[r2SCAN] pyrite-type PdSe2, Re_Pd, 1 out of 8: substitution energy = 0.24 eV
[HSE06] kesterite-type SnZnCu2S4, Na_Cu (site 2 of 2), 1 out of 8: substitution energy = -0.91 eV
[vdW-DF2] Cd5ZnSe6 (cadmium zinc selenide) [P1], Au_Cd (site 1 of 5), 1 out of 10 (remark: doubtful: it includes the strain energy of another functional's geometry): substitution energy = 2.41 eV
[SCAN] AlB2-type TiB2 [P6/mmm], P_B, 1 out of 16 (remark: doubtful: it includes the strain energy of another functional's geometry): substitution energy = 2.68 eV
[LDA] CdPb5Se3Te3 [Pmm2], Au_Pb (site 3 of 5), 1 out of 10 (remark: doubtful: it includes the strain energy of another functional's geometry): substitution energy = 1.32 eV
[HSE06] Al3InPAs3 [Pmm2], Pb_In, 1 out of 4: substitution energy = 1.80 eV
[vdW-DF-cx] YPt5Pd2 intermetallic [Pbam], Zn_Pd, 1 out of 8 (remark: doubtful: it includes the strain energy of another functional's geometry): substitution energy = -0.81 eV
[HSE06] zircon-type VYO4, As_O, 1 out of 24 (remark: doubtful: it includes the strain energy of another functional's geometry): substitution energy = 7.37 eV